First-principles data

PtCuAl3 (11-20) in P3m1, trigonal, 6.3 Å thick film
functional: PBE
density of states within about 0.2 eV of the Fermi level: 0.331 states/eV per atom

Nb2CN (11-20) in P-6m2, hexagonal, 8.9 Å thick film
functional: PBE
density of states within about 0.2 eV of the Fermi level: 0.653 states/eV per atom

D019 Fe3Ge (0001), 6.2 Å thick film
functional: LDA
density of states within about 0.2 eV of the Fermi level: 1.059 states/eV per atom
spin polarisation near the Fermi level: -15.18 %
largest spin moment on one atom: 2.093 μB

Ti2SiGe (010) in C2/m, monoclinic, 9.1 Å thick film
functional: r2SCAN+rVV10
density of states within about 0.2 eV of the Fermi level: 0.821 states/eV per atom

NiPt (11-20) in P-6m2, hexagonal, 9.5 Å thick film
functional: PBE
density of states within about 0.2 eV of the Fermi level: 1.588 states/eV per atom
spin polarisation near the Fermi level: -64.23 %
largest spin moment on one atom: 0.868 μB

NbSe2 in P63/mmc, sheet, 1 layer
functional: LDA
density of states within about 0.2 eV of the Fermi level: 0.867 states/eV per atom

HfTiGeSi3 (100) in C2, monoclinic, 8.6 Å thick film
functional: r2SCAN
density of states within about 0.2 eV of the Fermi level: 0.392 states/eV per atom

ZrTaC2 in P4/mmm, tetragonal
functional: LDA
density of states within about 0.2 eV of the Fermi level: 0.291 states/eV per atom
mean Fermi velocity: 7.274 10⁵ m/s

NaCl-type yttrium monobismuthide
functional: PBEsol
density of states within about 0.2 eV of the Fermi level: 0.153 states/eV per atom
mean Fermi velocity: 7.469 10⁵ m/s

VSnS2Se2 in Pm
functional: LDA
density of states within about 0.2 eV of the Fermi level: 0.476 states/eV per atom
spin polarisation near the Fermi level: 35.98 %
largest spin moment on one atom: 0.848 μB

Au5CuSn6 (100) in C2/m, monoclinic, 13.2 Å thick film
functional: r2SCAN
density of states within about 0.2 eV of the Fermi level: 0.399 states/eV per atom

CdSnSbBi in R3m, rhombohedral
functional: PBEsol
density of states within about 0.2 eV of the Fermi level: 0.182 states/eV per atom
mean Fermi velocity: 5.015 10⁵ m/s

TaNb3O8 (010) in Cmmm, orthorhombic, 10.5 Å thick film
functional: RPBE
density of states within about 0.2 eV of the Fermi level: 0.440 states/eV per atom

rock-salt hafnium(IV) carbide (001) in Fm-3m, cubic, 11.5 Å thick film
functional: PBEsol
density of states within about 0.2 eV of the Fermi level: 0.149 states/eV per atom

copper (001), 7.2 Å thick film
functional: PBE+D3(BJ)
density of states within about 0.2 eV of the Fermi level: 0.365 states/eV per atom

Ta2NbP3 (010) in Amm2, orthorhombic, 6.6 Å thick film
functional: r2SCAN
remark: doubtful: the cells may differ in a second way, such as a distortion that only some of them made, so their differences needn't come from the stated change
density of states within about 0.2 eV of the Fermi level: 0.513 states/eV per atom